First-principles data

- adatom of S on free-standing monolayer WS2 (2H) under 2% biaxial compression: dielectric-dependent range-separated hybrid r2SCAN most stable charge with Fermi level in mid gap 0.00 e, highest stable charge 0.00 e, lowest stable charge -1 e
- TiN(001)/m-ZrO$_{2}$(010)/TiN(001) stack with 5.5 extra O atoms per nm², Ti atom (bonded to 2 O at 1.95 to 2.23 Å and 4 N at 1.97 to 2.19 Å; 3.1 Å from the defect's centre; in the electrode's outer plane) at Al on N's site (2.0 Å into the monoclinic ZrO2(010) from the electrode's outer plane) in a stack: r2SCAN ΔSCF (remark: atoms' shifts narrowly missed their lab check; one small model of the interface; includes a wider rearrangement of the stack; atoms move off their sites) core-level Ti 2p binding-energy shift (relative to the same atom without the defect) -0.49 eV
- chlorine interstitial defect in amorphous In-Ga-Zn oxide of metal composition In:Ga:Zn = 1:2:1, site where it sits as a chloride ion in charge state -1, Cl bonded to Zn at 2.41 Å and Ga at 2.43 Å, E$_{F}$ at the CBM, relative to ½Cl$_{2}$: HISS (remark: a learned potential made the glass; not checked against measurements; one site in one model; includes a lasting rearrangement of the glass) formation energy (charge -1) -1.29 eV
- low-density amorphous structure of InGaZnO$_{4}$ at 5.53 grams per cubic centimetre, In atom (bonded to 5 O and 1 H; to 6 O without the defect; 2.19 Å from the defect) at an O vacancy holding two H (charge 0; as two H on metals; the missing O was bonded to 1 In and 2 Ga; nearest metals Ga at 1.6 Å, In at 2.2 Å, Ga at 2.5 Å, Zn at 2.9 Å and Ga at 3.6 Å): LAK on r2SCAN geometries (remark: such values missed their lab check, which had only other elements; a learned potential made the glass) quadrupole coupling C_Q of ¹¹⁵In 289 MHz
- bare W(110) surface, tris(dimethylamino)silane adsorbed on a full inhibitor layer of (dimethylamino)trimethylsilane (bound by SiMe3(NMe2) → SiC5H14N* + ½ H2; 2.0 per nm²), less one molecule per cell,, in-plane cell area 1.48 nm²: r2SCAN+rVV10 shortest distance from the molecule's H to the surface's W 1.93 Å, height of the precursor's Si above the undisturbed layer's top heavy atom -1.4 Å, net Bader charge of the adsorbed molecule -0.11 e
- BN [F-43m], in tension along [111], other stresses relaxed: RPBE (remark: not checked against measurements) engineering tensile strain at the peak stress 9.6 %
- isolated neutral F–W atom pair, lowest electronic state found, head-on collision, vs. center-of-mass energy: scalar-relativistic ωB97M-V (remark: not checked against measurements) distance of closest approach (at 300 eV) 0.694 Å, distance of closest approach (at 1000 eV) 0.4948 Å, distance of closest approach (at 3000 eV) 0.3381 Å
- amorphous oxide of Ga and Zn in the atomic ratio 2:1, O atom (bonded to 2 Ga and 1 Zn; 3.04 Å from the defect) at interstitial H (charge -1; as H on metal; nearest metals Ga at 1.6 Å, Zn at 1.8 Å, Ga at 2.9 Å, Ga at 3.2 Å and Zn at 3.2 Å): DFT-r2SCAN (remark: such values missed their lab check; a learned potential made the glass; usually not the lowest form at this charge; includes a lasting rearrangement of the glass) quadrupole coupling C_Q of ¹⁷O 4.98 MHz, field-gradient asymmetry η 0.60
- gas-phase reaction SiCl3(NHiPr) → SiCl3(NH2) + propene: ωB97M(2)//PBE0-D3(BJ) (remark: not checked against measurements) activation enthalpy at 298 K (one step) 299.4 kJ/mol
- AlF$_{3}$/Rh(111): rev-vdW-DF2 (remark: this method missed its lab check) adsorption energy (negative if bound) -1.26 eV, formation energy (against Al(s), HF(g) and H2(g)) -4.98 eV
- interstitial H in the Mo(110) subsurface, H coverage 14.3 atoms/nm² (8 per cell), most weakly bound atom at its most stable site 2.15–4.3 Å below the surface, the rest staying adsorbed: rev-vdW-DF2 largest displacement of a host atom (in the cell, from all its H atoms together) 0.13 Å, strain energy of the host lattice (in the cell, from all its H atoms together) 0.35 eV
- TiCl4 adsorbed on bare α-MoO3(010), coverage 0.77 per nm², intact: ωB97M-V//r2SCAN+rVV10 (remark: not checked against measurements) adsorption energy (negative if bound) -0.40 eV